First-principles data

Compound	Space group	Theory	Remark	Result
HfMo3C4	Cmmm	PET-OMat-S (machine-learned potential)	without LO-TO splitting	top optical phonon 686 cm⁻¹
Ag3AsSe4	P-43m	PET-OMAD-S (machine-learned potential)	-	bulk modulus 55 GPa